Formula, System, Functional, Remark, Result
Pbcn HfO₂ (111) slab in vacuum (5 cation layers), "hkl in the 4.9 × 5.7 × 5.2 Å cell setting, 2 H₂O/48 Å² adsorbed on each face", r2SCAN+rVV10, not checked against measurements; sensitive to the arrangement of H; the k-mesh can miss a band edge, "E_vac − E_VBM averaged over both surfaces 7.57 eV; depth of the conduction band minimum below the vacuum level, averaged over both faces 2.35 eV; calculated E_g (counting any surface states) 5.22 eV"
a free-standing (101) film of 8 cation layers cut from polar orthorhombic (Pca21) ZrO2, "polar axis c, with 2 H2O taken up on each face and 1 × (H⁺ taken off on the positive face and H⁺ added on the negative face) per 37 Å² cell", one-shot HSE06 on r2SCAN+rVV10 orbitals and geometries, not checked against measurements; sensitive to the arrangement of H; the k-mesh can miss a band edge, ionization potential (IP) on the positive-polarization side 7.40 eV; IP (P⁻ surface) 6.39 eV; E_ea (positively polarised face) 1.84 eV; electron affinity χ of the negatively poled surface 0.83 eV; calculated E_g (counting any surface states) 5.56 eV
"substrate-free Hf₀.₅Zr₀.₅O₂ film 2 cation layers thick, cut parallel to the (100) plane of the monoclinic P21/c crystal", "alternately stacked hafnium and zirconium planes, uncoated", r2SCAN+rVV10, not checked against measurements; the k-mesh can miss a band edge, "E_vac − E_VBM averaged over both surfaces 7.62 eV; depth of the conduction band minimum below the vacuum level, averaged over both faces 3.60 eV; calculated E_g (counting any surface states) 4.03 eV"